Within r²SCAN, an O atom (bonded to 3 In; 3.95 Å from the defect) at interstitial H (charge +1; as a hydroxyl; nearest metals Zn at 2.5 Å, In at 2.7 Å, Ga at 3.2 Å, Ga at 3.4 Å and Zn at 3.5 Å) in amorphous InGaZnO4 of low density (5.24 g/cm³) (remark: not checked against measurements; a learned potential made the glass; without the cell's charged background, about 0.2 eV higher per unit of positive charge; with the core hole its sign may differ) is found to have an initial-state contribution to the O 1s binding energy shift from the average over O atoms in the defect-free film of -0.43 eV and an initial-state chemical shift of the O 1s XPS binding energy from the same atom's defect-free value of 0.06 eV.

An O atom (bonded to 3 In and 1 Ga; 3.83 Å from the defect) at interstitial H (charge +1; as a hydroxyl; nearest metals Zn at 2.3 Å, Ga at 2.4 Å, Zn at 2.7 Å, In at 2.8 Å and Ga at 2.9 Å) in a-InGaZnO (In:Ga:Zn = 3:1:2) was studied in r²SCAN (remark: not checked against measurements; a learned potential made the glass; without the cell's charged background, about 0.2 eV higher per unit of positive charge; with the core hole its sign may differ), where its initial-state contribution to the O 1s binding energy shift from the average over O atoms in the defect-free film equals 0.57 eV and its initial-state chemical shift of the O 1s XPS binding energy from the same atom's defect-free value equals 0.07 eV.